DFT results

AlIrRuTi [P4mm] by DFT-PBE (remark: without LO-TO splitting) => top zone-centre optical mode 396 cm^-1
Ru3Si3VZr2 [Amm2] by SCAN (remark: doubtful: it includes the strain energy of another functional's geometry) => formation energy from the elements -0.8 eV atom⁻¹
ReS8Ti2W [P-6m2], (0001) biaxial strain, ε = +1.6% by DFT (LDA) (remark: doubtful: the average over energy may be far from the value at the Fermi level itself, and can even change the other way) => average DOS within approximately ±0.4 eV of the Fermi level 0.383 states/eV per atom
BiGeSbTe4, atomically thin sheet, uniaxial strain ε_yy = -2%, y in-plane and ⊥ shortest lattice vector by DFT-PBE => strain energy per atom 2.370 meV per atom, uniaxial stress as force per unit width (positive for tension) -1.583 N/m
hcp metallic lithium [P63/mmc] by DFT-PBE => density ρ 0.572 g/cm^3, avg. NN distance r_NN 3.029 Å, lattice constant a 3.029 Å, unit-cell parameter c 5.071 Å, mean Li-site bond distance (CN = 12) 3.055 Å [measured: density 0.544 g/cm³ (hcp, 78 K, X-ray diffraction), a = 3.103 Å (hcp, 78 K, X-ray diffraction)]
BiCuO2 [P3m1] by PBE+D3 (remark: doubtful) => directionally averaged hole effective mass (harmonic mean) 1.665 m_0
alpha-bismuth iron oxide, (0001) biaxial strain, ε = +0.75% by DFT-PBEsol => highest spin moment of any atom 3.621 μ_B, strain energy per atom 1.110 meV per atom, half-trace of the in-plane stress tensor (compression negative) 2.247 GPa [measured: unstrained BiFeO3 (perovskite, R3c): ordered moment 3.7 μB (for Fe, neutron diffraction)]
RbZn2Al2 [I4/mmm] by DFT (LDA) => density ρ 4.115 g/cm^3, avg. NN distance r_NN 2.770 Å, lattice constant a 4.476 Å, unit-cell parameter c 10.89 Å, mean Rb-site bond distance (CN = 16) 3.493 Å
BiInNb2S4Se4, atomically thin sheet by DFT (r2SCAN) (remark: doubtful) => IP 5.9 eV
GaInSb2 [P3m1] by PBE+D3 => frequency of the lowest Γ-point optical mode (negative values denote imaginary frequencies) 60.28 cm^-1
rocksalt vanadium monohydride [Fm-3m] by SCAN => average DOS within approximately ±0.2 eV of the Fermi level 0.763 states/eV per atom, Fermi-surface average of v_F 2.850 10⁵ m/s
Ge3Si3Sn4 [Imm2], uniaxially strained by +1.5% along [001], zero transverse strain by GFN1-xTB (tight binding) => strain energy per atom 1.611 meV per atom, applied uniaxial stress (σ > 0 for tension) 1.296 GPa